crystal  space group  theory  remark  net magnetic moment μ [μB/atom]
Ba₂O₆PaPu  Fm3̄m  r2SCAN meta-GGA  -  0.0
Ca₂CdP₂  Cmc2₁  r2SCAN meta-GGA  -  0.0
RbLi2YF6  P4/mmm  r2SCAN meta-GGA  -  0.0
Li2PdTeO6  R3  r2SCAN meta-GGA  -  0.0
CGeTa₂  P6₃/mmc  DFT (PBE)  -  0.0
antimony trisulfide  C2  r2SCAN+rVV10  -  0.0
RbMoF4  P4/mbm  r2SCAN meta-GGA  -  0.0
BrFe₂Th  P3̄m1  r2SCAN+rVV10  the magnetic order is undecided  1.0
GePt₂Y  P6₃/mmc  r2SCAN+rVV10  -  0.0
CuF₆K₄  P1̄  r2SCAN meta-GGA  the magnetic order is undecided  0.1
As₁₂BaIr₄  Im3̄  r2SCAN meta-GGA  -  0.0
Cu₂O₅PbSr₂  Cm  r2SCAN meta-GGA  -  0.0
BaBiFrO₄  I4mm  r2SCAN meta-GGA  -  0.0
B₂MnNiO₆  R3̄  r2SCAN meta-GGA  -  0.1
Cs3ZnBr5  I4/mcm  r2SCAN+rVV10  -  0.0
Ho2CuGe4O12  P-1  DFT (PBE)  4f moments left out  0.0
CO₂Zr₂  R3̄m  r2SCAN+rVV10  -  0.0
CoHfSn  F4̄3m  r2SCAN meta-GGA  -  0.0
Zr6Pt16Si7  Fm-3m  r2SCAN meta-GGA  -  0.0
Hf₃S₄Se₂  P3m1  r2SCAN+rVV10  -  0.0
HfZrPd2  Amm2  r2SCAN meta-GGA  -  0.0
CsAu  P42/nmc  r2SCAN meta-GGA  -  0.0
RbAgO  I4/mmm  DFT (PBEsol)  -  0.0
PS₃Zn  I4₁  r2SCAN meta-GGA  -  0.0